Simulation summary

Compound & Symmetry & Method & Average interband dielectric loss factor ε″ over the 800–2500 nm band \\
\hline
Ti$_{2}$PdPtCu$_{2}$Al$_{2}$ & P$\bar{4}$m2 & r2SCAN meta-GGA & 29 \\
Sr$_{6}$BiO$_{8}$ & Fm$\bar{3}$m & r2SCAN meta-GGA & 0.00 \\
PtRuMg₄Si₂ & P6̄m2 & r2SCAN meta-GGA & 16 \\
BaLaSe$_{2}$ & R$\bar{3}$m & r2SCAN+rVV10 & 1.3 \\
Cu3Ag4 & I4/mmm & r2SCAN meta-GGA & 10 \\
Fe$_{2}$Si$_{3}$ & P$\bar{3}$m1 & r2SCAN meta-GGA & 21 \\
ZrNb$_{2}$Si & Cmcm & r2SCAN meta-GGA & 37 \\
Zr$_{8}$C$_{5}$N$_{3}$ & R$\bar{3}$m & r2SCAN meta-GGA & 4.1 \\
ordered Hf$_{0.25}$Zr$_{0.75}$Al$_{2}$ & P3m1 & r2SCAN meta-GGA & 41 \\
V2AsN & P63/mmc & r2SCAN meta-GGA & 38 \\
ZrTi2Ga & P4/mmm & r2SCAN meta-GGA & 51 \\
ScZrPd$_{6}$ & P4/mmm & r2SCAN meta-GGA & 5.1 \\